We ran ωB97M-V/SMD//B3LYP-D4 on the second intermediate in the aqueous cleavage of the Ti-O bond of Ti(OSiH3)2(OH)-OSiH3 (a cluster model of a silicate of Ti) by H2O2 (keeping its O-O bond) (3 further explicit waters, etchant at 1 mol/L, a path on which the metal first binds the new group; at this point: with the bond whole and a new group other than water on the metal) and found that its Wiberg bond order (WBO) of the titanium–oxygen bond to the leaving group is 0.74, its intrinsic atomic orbital partial charge on the central titanium atom is 1.46 e and its IAO atomic charge on the departing O atom is -0.92 e.